First-principles data

The (110) surface of Ag4 Al1 Au5 in P4/mmm (8.3 Å thick layer) was studied in v2-sregTM (remark: doubtful), where its DOS within ~0.2 eV of E_F equals 0.259 states/eV per atom.
Ge1 Ir3 in I4/mcm was studied in TM, where its DOS within ~0.2 eV of E_F equals 0.585 states/eV per atom.
The (101) surface of NiAuIn4 in P4/mmm (3.7 Å film) was studied in DFT (PBEsol), where its DOS within ~0.2 eV of E_F equals 0.700 states/eV per atom.
Within r²SCAN+SOC, the (11-20) surface of Y3Sc2 in R-3m (5.1 Å film) is found to have a DOS within ~0.2 eV of E_F of 2.357 states/eV per atom.
Within DFT (r2SCAN), the (10-11) surface of Pd2 Te3 in R-3c (11.5 Å thick layer) is found to have a DOS within ~0.2 eV of E_F of 0.497 states/eV per atom.
The (11-20) surface of Ag1 C2 Nb4 Sn1 in P-6m2 (4.8 Å thick layer) was studied in DFT (r2SCAN), where its DOS within ~0.2 eV of E_F equals 0.646 states/eV per atom.
A sheet of NiSe2 in P-3m1 (2 layers) was studied in LDA (VWN), where its DOS within ~0.2 eV of E_F equals 0.497 states/eV per atom.
Al3 Co1 Pd2 in P4/mmm was studied in N12, where its DOS within ~0.2 eV of E_F equals 0.401 states/eV per atom, its spin polarization near E_F equals 13.21 % and its largest local magnetic moment (spin contribution) equals 0.394 μB.
The (100) surface of Au2 In1 Pd1 in I-4m2 (10.3 Å thick layer) was studied in r²SCAN+D3(BJ) (remark: doubtful), where its DOS within ~0.2 eV of E_F equals 0.428 states/eV per atom.
The (110) surface of Al3 Y4 Zn1 in P4/mmm (5.0 Å thick layer) was studied in DFT (PBEsol) (remark: doubtful), where its DOS within ~0.2 eV of E_F equals 0.764 states/eV per atom.
Within DFT (r2SCAN), the (100) surface of CrP in I41md (7.5 Å film) is found to have a DOS within ~0.2 eV of E_F of 0.629 states/eV per atom, a spin polarization near E_F of 8.39 % and a largest local magnetic moment (spin contribution) of 3.505 μB.
Within hybrid DFT (HSE06), RuCuAl3 in I4mm is found to have a DOS within ~0.2 eV of E_F of 0.171 states/eV per atom.